Computed values

Crystal, System, Functional, Remark, Result
a-InGaZnO₄ with interstitial H, "E_F − E_CBM = 0, Δμ = 0 with respect to ½H₂", r2SCAN meta-GGA, a learned potential made the glass; not checked against measurements, "formation energy spread (1σ) over sites at charge +1 0.23 eV; RMS deviation of the formation energy from its site average (q = -1, q = -1 limited to hydride configurations) 0.29 eV"
substitutional N at the O site in a-InGaZnO with In:Ga:Zn = 2:1:1, "E_F = CBM, chemical-potential references ½N₂, ½O₂", HISS, "a learned potential made the glass; not checked against measurements, and a related check on crystals missed", formation energy spread (1σ) over sites at charge +1 0.49 eV; formation energy spread (1σ) over sites at charge -1 0.31 eV
two H trapped at one O vacancy in amorphous In₂O₃, "E_F = CBM, chemical-potential references ½O₂, ½H₂", DD-PBE0, a learned potential made the glass; not checked against measurements, formation energy spread (1σ) over sites at charge +2 0.33 eV; formation energy spread (1σ) over sites at charge 0 0.54 eV
interstitial fluorine in amorphous indium gallium zinc oxide (In:Ga:Zn = 2:1:3), "E_F − E_CBM = 0, Δμ = 0 with respect to ½F₂", HISS, a learned potential made the glass; not checked against measurements, formation energy spread (1σ) over sites at charge -1 0.24 eV
V_O in a-In-Ga-Zn-O (In:Ga:Zn = 5:1:6), "E_F − E_CBM = 0, Δμ = 0 with respect to ½O₂", DD-PBE0, "a learned potential made the glass; not checked against measurements; some of its traps are shallow in r2SCAN, and may ionise in a larger cell", formation energy spread (1σ) over sites at charge 0 0.43 eV
V_O in a-In-Ga-Zn-O (In:Ga:Zn = 1:3:2), "E_F − E_CBM = 0, Δμ = 0 with respect to ½O₂", DD-PBE0, a learned potential made the glass; not checked against measurements, formation energy spread (1σ) over sites at charge +2 0.66 eV; formation energy spread (1σ) over sites at charge 0 0.38 eV
V_OH defect (one H inside an O vacancy) in a-In-Ga-Zn-O with In:Ga:Zn = 2:3:1, "E_F = CBM, chemical-potential references ½O₂, ½H₂", HSE06 (relaxed in HSE06), a learned potential made the glass; not checked against measurements, formation energy spread (1σ) over sites at charge +1 0.45 eV
Cl on O's site in amorphous In-Ga-Zn oxide (In:Ga:Zn = 2:2:1), "Fermi level at the conduction band minimum, against ½Cl2 and ½O2", HSE06 (relaxed in HSE06), a learned potential made the glass; not checked against measurements, formation energy spread (1σ) over sites at charge +1 0.75 eV
interstitial hydrogen in amorphous indium gallium zinc oxide (In:Ga:Zn = 1:1:4), "E_F − E_CBM = 0, Δμ = 0 with respect to ½H₂", DD-PBE0, "a learned potential made the glass; not checked against measurements; some of its traps are shallow in r2SCAN, and may ionise in a larger cell", formation energy spread (1σ) over sites at charge -1 0.44 eV
oxygen vacancy in amorphous In–Ga–O (In:Ga = 1:1), "E_F − E_CBM = 0, Δμ = 0 with respect to ½O₂", HISS, a learned potential made the glass; not checked against measurements, formation energy spread (1σ) over sites at charge +2 0.86 eV
oxygen vacancy in amorphous In–Zn–O (In:Zn = 1:1), "E_F − E_CBM = 0, Δμ = 0 with respect to ½O₂", HISS, a learned potential made the glass; not checked against measurements, formation energy spread (1σ) over sites at charge +2 0.77 eV
oxygen vacancy in amorphous In–Zn–O (In:Zn = 2:1), "E_F − E_CBM = 0, Δμ = 0 with respect to ½O₂", DD-PBE0, a learned potential made the glass; not checked against measurements, formation energy spread (1σ) over sites at charge +2 0.48 eV
interstitial hydrogen in amorphous indium gallium zinc oxide (In:Ga:Zn = 3:1:2), "E_F − E_CBM = 0, Δμ = 0 with respect to ½H₂", HISS, "a learned potential made the glass; not checked against measurements; some of its traps are shallow in r2SCAN, and may ionise in a larger cell", formation energy spread (1σ) over sites at charge -1 0.44 eV
F on O's site in amorphous In-Ga oxide (In:Ga = 1:5), "Fermi level at the conduction band minimum, against ½F2 and ½O2", HSE06 (relaxed in HSE06), a learned potential made the glass; not checked against measurements, formation energy spread (1σ) over sites at charge +1 0.47 eV
F_O defect in a-In-Ga-O (In/Ga = 2/1), "E_F = CBM, chemical-potential references ½F₂, ½O₂", HSE06 hybrid DFT, a learned potential made the glass; not checked against measurements, formation energy spread (1σ) over sites at charge +1 0.38 eV
interstitial hydrogen in amorphous indium gallium zinc oxide (In:Ga:Zn = 3:1:1), "E_F − E_CBM = 0, Δμ = 0 with respect to ½H₂", HSE06 hybrid DFT, a learned potential made the glass; not checked against measurements, "formation energy spread (1σ) over sites at charge +1 0.22 eV; RMS deviation of the formation energy from its site average (q = -1, q = -1 limited to hydride configurations) 0.25 eV"
an O vacancy holding one H in amorphous In-Ga-Zn oxide (In:Ga:Zn = 2:1:2), "Fermi level at the conduction band minimum, against ½O2 and ½H2", r2SCAN meta-GGA, "a learned potential made the glass; not checked against measurements; some of its traps are shallow in r2SCAN, and may ionise in a larger cell", formation energy spread (1σ) over sites at charge -1 0.50 eV
V_OH defect (one H inside an O vacancy) in a-In-Ga-Zn-O with In:Ga:Zn = 1:1:2, "E_F = CBM, chemical-potential references ½O₂, ½H₂", r2SCAN meta-GGA, "a learned potential made the glass; not checked against measurements; some of its traps are shallow in r2SCAN, and may ionise in a larger cell", formation energy spread (1σ) over sites at charge -1 0.47 eV
oxygen vacancy in amorphous In–Zn–O (In:Zn = 1:3), "E_F − E_CBM = 0, Δμ = 0 with respect to ½O₂", HISS, a learned potential made the glass; not checked against measurements, formation energy spread (1σ) over sites at charge +2 0.66 eV
interstitial fluorine in amorphous indium gallium zinc oxide (In:Ga:Zn = 3:2:1), "E_F − E_CBM = 0, Δμ = 0 with respect to ½F₂", HSE06 (relaxed in HSE06), a learned potential made the glass; not checked against measurements, formation energy spread (1σ) over sites at charge -1 0.27 eV
F_O defect in a-Ga-Zn-O (Ga/Zn = 1/5), "E_F = CBM, chemical-potential references ½F₂, ½O₂", HSE06 (relaxed in HSE06), "a learned potential made the glass; not checked against measurements; some of its traps are shallow in r2SCAN, and may ionise in a larger cell", formation energy spread (1σ) over sites at charge -1 0.39 eV
N_O defect in a-In-Zn-O (In/Zn = 1/5), "E_F = CBM, chemical-potential references ½N₂, ½O₂", HISS, "a learned potential made the glass; not checked against measurements, and a related check on crystals missed; a single hole may be bound too weakly", formation energy spread (1σ) over sites at charge 0 0.14 eV
F on O's site in amorphous In-Ga-Zn oxide (In:Ga:Zn = 4:2:3), "Fermi level at the conduction band minimum, against ½F2 and ½O2", DD-PBE0, "a learned potential made the glass; not checked against measurements; some of its traps are shallow in r2SCAN, and may ionise in a larger cell", formation energy spread (1σ) over sites at charge -1 0.48 eV
interstitial hydrogen in amorphous indium gallium zinc oxide (In:Ga:Zn = 10:1:1), "E_F − E_CBM = 0, Δμ = 0 with respect to ½H₂", HSE06 (relaxed in HSE06), a learned potential made the glass; not checked against measurements, "formation energy spread (1σ) over sites at charge +1 0.25 eV; RMS deviation of the formation energy from its site average (q = -1, q = -1 limited to hydride configurations) 0.38 eV"